{"compound": "AlN(0001) with 0.75 ML NH2 + 0.25 ML NH3 on the surface Al atoms", "system": "full inhibitor layer of butylphosphonic acid (bound by BuPO3H2 → PC4H10O3* + H*), in-plane cell area 1.00 nm², areal density of 4.0 molecules/nm²", "method": "r2SCAN+rVV10", "remark": "some protons have moved; the polar slab has an unscreened field; this layer may not form", "mean charge of a molecule's largest adsorbed fragment from Bader analysis [e]": -0.61, "dipole moment change per cell with respect to the uninhibited surface (positive end outward = positive) [e Å]": -1.08}
{"compound": "wurtzite AlN containing 8.33 at.% yttrium relative to total cations", "system": "zero external stress, random alloy modelled by one Al44Y4N48 SQS", "method": "r2SCAN", "remark": "the same calculation in r2SCAN+rVV10 missed its lab check", "piezoelectric coupling coefficient kt^2 [%]": 8.4}
{"compound": "neutral aqueous hydrolysis of SiF3–OSi(OH)2F (a cluster mimicking SiO2) at the Si–O bond", "system": "+3 explicit H2O, pure H2O, associative, not the lowest path found", "method": "LC-ωPBE-D3(BJ)/SMD//B3LYP-D4", "remark": "this method missed its lab check", "Gibbs energy of activation at 25 °C taken as the largest increase from the reactants or any preceding minimum [kJ mol⁻¹]": 30.1}
{"compound": "Si(001)-2×1:H (otherwise fully H-covered) at +3.0% in-plane strain", "system": "reaction Cl* + H* → HCl(g) (recombinative desorption; both atoms leave one Si atom) with both atoms from the first of two neighbouring top atoms that aren't dimerised (SiH-Cl and SiH-H), A = 2.51 nm² per surface cell", "method": "r2SCAN+rVV10", "remark": "this method missed its lab check on barriers", "forward activation energy [eV]": 2.75, "reverse activation barrier measured from the adsorbed final state [eV]": 0.49}
{"compound": "formation of Rh(CH3CH(CH2)CH3)Cl2* and Al(CH3CH(CH2)CH3)2Cl* from RhCl2* and Al(CH3CH(CH2)CH3)3Cl* on the Al/Rh-terminated RhAl(110) slab", "method": "optB88-vdW//rev-vdW-DF2", "remark": "the same calculation in rev-vdW-DF2 missed its lab check; a much lower path may exist; further bonds break past the saddle", "activation energy Ea (reference: reactants adsorbed separately) [eV]": 1.12}
{"compound": "bare Ru(0001)", "system": "reaction [C2H3O2]* + Ru(tmm)(CO)3 → [C2H3O2]Ru(tmm)(CO)2* + CO (Ru(tmm)(CO)3 = tricarbonyl(trimethylenemethane)ruthenium) at a full inhibitor layer of acetic acid (bound by AcOH → C2H3O2* + ½ H2; 7.6 per nm²), 1.57 nm² cell", "method": "r2SCAN+rVV10", "remark": "an unconfirmed saddle", "reacting Ru-O distance at the transition state [Å]": 2.68, "reacting Ru-C distance at the transition state [Å]": 2.69}
{"compound": "reaction HCN(a) → CH(a) + N(a) on PtSi(011), Si termination, b < a < c axis convention", "method": "optB88-vdW//rev-vdW-DF2", "remark": "not checked against measurements; the surface itself rearranges", "energy change of the surface reaction, each species adsorbed on its own [eV]": 1.44}
{"compound": "InGaZnO4", "space_group": "P2/m", "system": "Sb on Ga's site, with its cations ordered, net spin 0 μB at charge +2 and 1 μB at charge +1", "method": "HSE06", "remark": "one charge is never the lowest (negative U); from an extrapolated curve; such barriers missed their lab check, and real ones can be far lower", "classical electron capture barrier at charge +2 from the configuration coordinate diagram [eV]": 0.11, "Eb (Marcus), electron capture, q = +2 [eV]": 0.15, "Marcus-theory energy barrier to hole capture, initial charge +1 [eV]": 0.58}
{"compound": "5-fold site of α-AlF3(01-12)", "system": "reaction Al* + 3 F* + 3 SiH4(g) → Al vacancy + AlH3(g) + 3 SiH3F(g) at a top Al atom (originally bonded to 5 F), surface area of 1.92 nm² per cell", "method": "rev-vdW-DF2//r2SCAN+rVV10", "remark": "r2SCAN+rVV10 missed its lab check on which materials etch", "overall energy of reaction per atom etched [eV]": 6.56}
{"compound": "slab model of the monoclinic ZrO2 (110) surface (P21/c, free-standing, 8 cation layers)", "system": "after adsorption of 1 HCl per 39 Å² on each of the two surfaces", "method": "r2SCAN+rVV10", "remark": "not checked against measurements; sensitive to the arrangement of H; the k-mesh can miss a band edge", "IP (average of both sides) [eV]": 8.00, "Eea averaged over the two sides [eV]": 3.87, "calculated energy band gap (counting any surface states) [eV]": 4.14}
{"compound": "the gas-phase dissociative ionization e⁻ + CdF2 → CdF + F⁺ + 2 e⁻", "method": "r2SCAN-D4//ωB97X-D3(BJ)", "remark": "not checked against measurements", "thermochemical onset at 0 K [eV]": 21.94}
{"compound": "near-interfacial H_i defect in an a-HfO2/a-In3GaZn2O8 stack", "system": "2.9 Å inside a-HfO2 from interface 2, coordinated by 1 O (q = +1) or by 2 Hf and 1 Zn (q = -1)", "method": "TASK", "remark": "one site in one model; shallow levels aren't counted", "stable charge q between the valence and conduction band edges of a-In3GaZn2O8 [e]": 1}
{"compound": "antipolar orthorhombic (Pbca) ZrO2 with La on 3.12% of the cation sites and Ta on 3.12% of the cation sites", "system": "stress-free, one quasi-random Zr30LaTaO64 cell", "method": "PBEsol", "remark": "not checked against measurements", "energy difference from the polar Pca2_1 phase, E − E(Pca2_1) [meV per formula unit]": -11.8}
{"compound": "rutile SnO2 STGB with boundary plane (102) and tilt axis [010]", "method": "r2SCAN", "remark": "from thin grains and few k-points, so it can be tenths of an eV off", "EHO − E_VBM(bulk) [eV]": 0.04, "lowest empty level relative to the bulk CBM [eV]": -0.15}
{"compound": "polar orthorhombic (Pca21) HfO2 with La on 6.25% of the cation sites and Nb on 6.25% of the cation sites", "system": "(001) film at +2% biaxial strain, one quasi-random Hf28La2Nb2O64 cell", "method": "r2SCAN+rVV10", "effective coordination number of O": 3.2, "mean bond length of oxygen atoms [Å]": 2.138}
{"compound": "amorphous SiOCN with 11 at.% H (Si40O40N18C10H14 model)", "system": "one Cl2 molecule, lowest-energy site in one cell, centered 2.32 Å from the nearest atom of the pristine glass, shortest contact Cl–H 2.40 Å", "method": "r2SCAN+rVV10", "remark": "not checked against measurements; the glass is a bond-switching model; for the intact gas, which may also react with the glass", "ΔE_sol (free gas → dissolved state, negative if exothermic) [eV]": -0.46, "solution-energy zero-point correction ΔE_ZPE [eV]": 0.03}
{"compound": "Ir", "space_group": "Fm-3m", "system": "step along [010] on the (100) surface, unreconstructed, one layer high, from the vicinal (701) surface with terraces 13.4 Å wide", "method": "LDA on rescaled PBEsol geometries", "remark": "the same calculation in r2SCAN+rVV10 missed its lab check", "formation energy per step-edge period [meV]": 563, "step energy per unit length [meV/Å]": 147.1}
{"compound": "dissociation of adsorbed CH3CHCH into adsorbed CH3CCH and H on the Co/Si-terminated CoSi(100) surface", "method": "harmonic transition-state theory on rev-vdW-DF2", "remark": "this method missed its lab check on barriers; a much lower path may exist", "log10 k_fwd (s⁻¹) at 200 °C": 0.1, "log10 k_fwd (s⁻¹) at 300 °C": 2.4, "log10 k_fwd (s⁻¹) at 400 °C": 4.0, "log10 kb (s⁻¹ per site, unit coverages) at 300 °C": 8.1}
{"compound": "bare copper(111) versus amorphous SiO2, OH coverage 4.1 nm⁻²", "system": "initial uptake of bis(cyclopentadienyl)cobalt after the inhibitor bis(dimethylamino)dimethylsilane (100 Pa; a full layer wherever it stays), precursor partial pressure 10 Pa", "method": "transition-state theory on optB88-vdW//r2SCAN+rVV10 (no better than guessing on published processes)", "remark": "r2SCAN+rVV10 missed its lab check on sticking probabilities; first steps on ideal surfaces, not a film's selectivity; one patch of a glass that a learned potential made; the slab has a lower form; this approach missed its lab check on selectivity; uptake on Cu(111) may be too high; uptake on SiO2 may be too high", "lg of the substrate-to-substrate uptake rate ratio, Cu(111) divided by SiO2, T = 150 °C": 19.3, "lg of the substrate-to-substrate uptake rate ratio, Cu(111) divided by SiO2, T = 250 °C": 15.6, "lg of the substrate-to-substrate uptake rate ratio, Cu(111) divided by SiO2, T = 350 °C": 13.0}
{"compound": "Pca2₁ Hf0.5Zr0.5O2 with 6.25% La on cation sites, compensated by vacancies on 1.56% of O sites", "system": "(111) film, +1% biaxial strain, Hf15Zr15La2O63 SQS cell, single domain, axis 1 = long axis, axis 3 ∥ P (fluorite reference)", "method": "r2SCAN", "remark": "not checked against measurements", "stiffness coefficient C11 [GPa]": 296, "stiffness coefficient C22 [GPa]": 354, "stiffness coefficient C33 [GPa]": 359, "stiffness coefficient C23 [GPa]": 116, "stiffness coefficient C13 [GPa]": 86, "stiffness coefficient C12 [GPa]": 109}
{"compound": "(0001) surface of 4H-polytype SiC after F displaces 12.2 OH per nm² from an adlayer of one OH on each top Si", "system": "reaction OH(surface) + HF(g) → F(surface) + H2O(g), surface area of 0.98 nm² per cell", "method": "HSE06//r2SCAN+rVV10", "remark": "r2SCAN+rVV10 missed its lab check on metals; a rebuilt layer, which a real surface needn't reach; on the hexagonally stacked one of this polytype's two terraces; the starting surface has a lower form", "avg. reaction energy, zero to current coverage [eV]": -0.26, "ΔEr averaged over the coverage interval starting at 9.2 nm⁻² and ending at this coverage [eV]": -0.22}
{"compound": "silanol-terminated SiO2 (α-cristobalite, (101) face) with 4.9 single ≡Si–OH sites per nm²", "system": "C atom (bonded to 3 H and C; 2.3 Å above the adsorbate-free surface's top heavy atom) of intact adsorbed GaEt3, surface coverage 0.61 nm⁻²", "method": "PBEsol ΔSCF on r2SCAN+rVV10 geometries", "remark": "not checked against measurements", "ΔBE(C 1s) vs. C bonded to 3 H and C in GaEt3(g) [eV]": -0.35}
{"compound": "LaRu4Sb12", "space_group": "Im-3", "system": "r2SCAN structure", "method": "LAK", "specific Sharvin conductance, (001) plane [×10¹⁵ S/m²]": 0.194, "specific Sharvin conductance, (110) plane [×10¹⁵ S/m²]": 0.196, "specific Sharvin conductance, (111) plane [×10¹⁵ S/m²]": 0.200}
{"compound": "β-phase Si3N4(0001) at coverages of 6.0 NH2 nm⁻² and 6.0 NH nm⁻²", "system": "reaction N-H* + SiH2(NEt2)2 → N-SiH(NEt2)2* + H2 (first ligand exchange), in-plane supercell area of 1.50 nm²", "method": "r2SCAN+rVV10", "remark": "charges from the smooth valence density", "QTAIM charge on the reacting N atom at the transition state [e]": -1.90, "QTAIM charge on the reacting Si atom at the transition state [e]": 2.97}